First-principles data

r2SCAN run on Be2GaSi2N5 in Cc, #9 finished: bulk modulus K = 224 GPa
r2SCAN+rVV10 run on ScAl2AsTe3 in P3m1, #156 finished: bulk modulus K = 38 GPa
r2SCAN run on TiTaVCo3Sn2Bi in Cm, #8 finished: bulk modulus K = 156 GPa
r2SCAN+rVV10 run on stannite-type Cu2HgSnS4 finished: bulk modulus K = 75 GPa
PBEsol run on Zr12BC6N5 in P-3m1, #164 finished: bulk modulus K = 243 GPa
r2SCAN run on HfZr3Fe6Al2 intermetallic in Cm, #8 finished: bulk modulus K = 127 GPa
r2SCAN run on gadolinium lutetium protactinium oxide (Gd3LuPa4O16) in P-4m2, #115 finished: bulk modulus K = 209 GPa
r2SCAN+rVV10 run on KNaSr3Ir8Si8 in I4mm, #107 finished: bulk modulus K = 74 GPa
r2SCAN run on copper(I) hexafluoroarsenate in R-3, #148 finished: bulk modulus K = 18 GPa
r2SCAN+rVV10 run on Cs2K2MgIn2As4 in C2/m finished: bulk modulus K = 23 GPa
r2SCAN run on La6PdGa2 in P-62m finished: bulk modulus K = 49 GPa
r2SCAN run on barium platinum mercury silicide (BaPt8HgSi8) in P1, #1 finished: bulk modulus K = 139 GPa
r2SCAN+rVV10 run on Ca5Ag2Sb in I4/mcm finished: bulk modulus K = 36 GPa
r2SCAN run on Cs2Na3WAs3Se in P2_1/c, #14 finished: bulk modulus K = 14 GPa
r2SCAN run on titanium manganese silicide (Ti3Mn2Si3) in P6_3/mcm, #193 finished: bulk modulus K = 149 GPa
r2SCAN run on CuTe in P-3m1 finished: bulk modulus K = 24 GPa
r2SCAN+rVV10 run on strontium niobium selenide (SrNb2Se4) in Pbcn, #60 finished: bulk modulus K = 69 GPa
r2SCAN run on full-Heusler Fe2TaAl in Fm-3m, #225 finished: bulk modulus K = 239 GPa
r2SCAN run on copper nickel gallium telluride (Cu4NiGa3Te8) in P-4, #81 finished: bulk modulus K = 56 GPa
r2SCAN run on Ti33GeSi14 in F222, #22 finished: bulk modulus K = 132 GPa
r2SCAN run on manganese gallium oxide (Mn2GaO6) in Pnma, #62 finished: bulk modulus K = 117 GPa
r2SCAN run on silver ditungstate in P-1, #2 finished: bulk modulus K = 66 GPa
r2SCAN run on Hf3CBi in Cmcm, #63 finished: bulk modulus K = 125 GPa
r2SCAN run on Bi2GeTeO8 in P-1, #2 finished: bulk modulus K = 118 GPa